Calculated properties

[r²SCAN+rVV10] SiSb4Te7 [P-3m1], +2.4% biaxial strain in the (0001) plane, other dimensions held: avg. NN distance r_NN = 3.026 Å, shortest Te nearest-neighbour distance = 2.973 Å, longest center-to-vertex distance in the Te coordination polyhedron = 3.213 Å
[PET-OMat-S (machine-learned potential)] TaNb3As2P2 [C2], +4.5% biaxial strain in the (001) plane, other dimensions held: elastic strain energy = 80.91 meV per atom, average in-plane stress (σ_xx + σ_yy)/2 (tensile > 0) = 15.15 GPa
[DFT (r2SCAN)] calcium ruthenium iron oxide Ca₃RuFe₂O₉ [P4/mmm], on the lattice of Sr3RuFe2O9: electronic density of states near the Fermi level (within about 0.4 eV) = 0.202 states/eV per atom, spin polarization near the Fermi level = 2.05 %, max. atomic spin moment m_s = 3.558 Bohr magnetons
[vdW-DF-cx] CaHfN2 [P4/nmm]: calculated smallest direct gap = 1.674 eV
[B3PW91] potassium niobium sulfide KNbS₃ [Amm2] (remark: doubtful: the step to a band edge, which was taken from another method's bands, may not hold here): calculated smallest direct gap = 2.078 eV
[MACE-MPA-0 (machine-learned potential)] Au3Cu7 [C2/m]: volume per atom = 13.9 Å^3/atom
[DFT (PBEsol)] palladium copper boride Pd₆Cu₂B [Fm3̄m]: reflectance at 589 nm = 64.31 %, n(589 nm) = 2.178, k at 589 nm = 3.783, k at 193 nm = 1.576
[MVS] aluminum silicide Al₆Si₅ [R3̄c]: hole effective mass (harmonic mean over directions) = 0.373 m₀